DFT results

Q: What does r2SCAN meta-GGA give for BaCaW$_{2}$O$_{8}$ (space group #82) (at 5 GPa)?
A: The volume is 14 Å3/atom.